Calculated properties

When a surface Ta atom (bonded to 5 N, and to N of the adsorbate; 0.5 Å below the adsorbate-free surface's top heavy atom) beside reacted SiMe3(NHSiMe3) (split into C3H10NSi (on Ta) and C3H9Si (on Ta)) on bare cubic TaN(100), distorted (coverage 0.65 per nm²) is calculated with RPBE ΔSCF on r2SCAN+rVV10 geometries (remark: its lab check passed, but had no case like this; the thin slab distorts; the surface is metastable, as it has a lower form; the slab is probably too thin, so it may be 0.4 eV off; other products may be lower), the binding energy offset of the tantalum 4f7/2 photoemission peak from the substrate's own peak is 0.01 eV.